First-principles data

* PSG with a cation fraction P/(P + Si) of 1/9 (model Si32P4O74), one CO2 molecule, at the minimum-energy site of one simulation cell, centre 2.86 Å from the closest atom of the guest-free glass, closest contact C···O = 2.83 Å: rev-vdW-DF2 on r2SCAN+rVV10 geometries (remark: not checked against measurements; the glass is a bond-switching model) gas insertion energy E_ins (w.r.t. the free gas, negative for binding) -0.36 eV
* monoclinic gallia, defect pair of a Li dopant on a Ga site and an O vacancy, minimum-energy configuration at every charge state: HSE06 hybrid DFT (remark: the supercell may bias an open shell's anisotropy; not checked against measurements) variation in defect formation energy with Fermi level at the top of the valence band, charge state +1, isotropic volume change of -1.5% 49 meV, variation in defect formation energy with Fermi level at the top of the valence band, charge state +1, isotropic volume change of +1.5% -62 meV, change in defect formation energy at -2% biaxial strain in the (001) plane for charge state +1, with the Fermi level at the VBM 99 meV, change in defect formation energy at +2% biaxial strain in the (001) plane for charge state +1, with the Fermi level at the VBM -116 meV, ΔE_f (q = +1, E_F = E_VBM) at -1% strain under uniaxial stress along [100] -2 meV, ΔE_f (q = +1, E_F = E_VBM) at +1% strain under uniaxial stress along [100] -4 meV
* SF6 adsorbed on Si-CH3-terminated a-SiO2 (4.1 Si-CH3 nm⁻²), 0.69 intact molecules per nm²: RPBE-D3//r2SCAN+rVV10 (remark: not checked against measurements; one small patch, and a learned potential made the glass) E_ads (negative for stable adsorption) -0.28 eV
* pristine (110) facet of W, ordered monolayer of the phosphonic acid C6H7O3P (R-PO(OH)2 → RPO3H* + ½ H2, R = phenyl), 4.72 × 10¹⁴ molecules/cm², 2 per cell: r2SCAN+rVV10 on rev-vdW-DF2 geometries (remark: not checked against measurements) per-molecule reaction energy ΔE_r (from the uncoated surface and gaseous reactant, ΔE_r < 0 favorable) -3.46 eV, work function Φ of the uncoated substrate 5.02 eV
* the aqueous half-reaction [Cu(C5H5N)(H2O)4]²⁺ + e⁻ ⇌ [Cu(C5H5N)(H2O)2]⁺ + 2 H2O, ligand, in any protonation state: pyridine: PBE0-D3(BJ)/SMD//B3LYP-D4 with no outer waters and a literature proton hydration energy (remark: the same calculation in ωB97M-V/SMD missed its lab check; the method's mean absolute error on like measurements is 0.38 V) standard electrode potential relative to the standard hydrogen electrode (SHE) 0.61 V
* non-crystalline In–Ga–Zn oxide with [In]:[Ga]:[Zn] = 2:1:1, O atom (bonded to 2 Ga and 2 Zn; 3.19 Å from the defect) at an O vacancy (charge 0; the missing O was bonded to 2 Ga and 1 Zn; nearest metals Ga at 1.4 Å, Ga at 1.5 Å, Zn at 2.1 Å, Ga at 2.8 Å and Ga at 3.7 Å): r2SCAN meta-GGA (remark: such values missed their lab check; a learned potential made the glass) ¹⁷O quadrupolar coupling constant C_Q -3.34 MHz, η_Q 0.56
* interstitial O in amorphous In2O3, at a site where it rests at charge 0 as a peroxide ion, with O bonded to In at 2.13 Å, In at 2.21 Å, and O bonded to In at 2.18 Å, In at 2.28 Å: DD-PBE0 (remark: a learned potential made the glass; not checked against measurements, and a related check on crystals missed; a single hole may be bound too weakly; one site in one model) (0/-1) charge transition level below the CBM 0.10 eV, (-1/-2) charge transition level below the CBM 1.06 eV, (0/-1) charge transition level above the VBM 2.50 eV, (-1/-2) charge transition level above the VBM 1.55 eV
* Mo(110) slab with a single Cu-for-Mo substitution at 2.1 Å depth: r2SCAN+rVV10 on rescaled rev-vdW-DF2 geometries (remark: the same calculation in rev-vdW-DF2 missed its lab check on pure metals) E_sub (Cu replacing Mo, solid Cu and Mo as references) 1.21 eV, ΔE_seg (this site minus the equivalent site at 4.4 Å depth) 0.04 eV